Simulation summary

When ordered Ba1.5Ca1.5CrN4 in P212121 is calculated with DFT (r2SCAN), the mh* along a is 4.2 m0, the hole effective mass along the c axis is 8.8 m0 and the hole effective mass along the b axis is 8.9 m0.

We ran DFT (r2SCAN) on Pd2RhSn in P4/mmm and found that its bare conduction-electron plasma energy Ep is 4.44 eV, its minimum unscreened plasma energy over polarizations is 3.84 eV, its lowest plasmon energy is 18.56 eV, its localized surface plasmon resonance quality factor −ε1/ε2 at 633 nm is 0.12, its total solar absorptance of an opaque surface is 38 % and its luminous transmittance T_lum for a 10 nm thin film is 18 %.

When URbOCl4 in C2/m is calculated with r2SCAN+rVV10, the E_form is -2.47 eV atom⁻¹.

We ran DFT (r2SCAN) on GaZrCu2 in P63/mmc and found that its bulk modulus B0 is 141 GPa.